## conversion of adsorbed CHCHC(CHC)CHCH and adsorbed oxygen into adsorbed CHCHC(CHC)CHC and adsorbed OH on Co(0001)
harmonic transition-state theory on optB88-vdW//rev-vdW-DF2 results
remark: the same calculation in rev-vdW-DF2 missed its lab check on barriers
log10 of the forward reaction rate per site in s⁻¹ at unit coverages and 200 °C: 0.3
log10 of the forward reaction rate per site in s⁻¹ at unit coverages and 300 °C: 2.6
log10 of the forward reaction rate per site in s⁻¹ at unit coverages and 400 °C: 4.2
log10 of the reverse rate constant in s⁻¹ at 300 °C, per site at unit coverages: 5.0

## amorphous InGaZnO4, O atom (neighbours Ga at 1.81 Å (which has 4 O), Ga at 1.86 Å (4 O), In at 2.23 Å (6 O); 2.62 Å from the defect) at an O vacancy (charge +2; the missing O was bonded to 1 In, 1 Ga and 2 Zn; nearest metals Zn at 1.9 Å, Ga at 2.1 Å, Zn at 2.5 Å, In at 3.0 Å and Ga at 3.1 Å)
r2SCAN ΔSCF results
remark: not checked against measurements; a learned potential made the glass; without the cell's charged background, about 0.2 eV higher per unit of positive charge
EB(O 1s) − ⟨EB(O 1s, defect-free film)⟩: 0.56 eV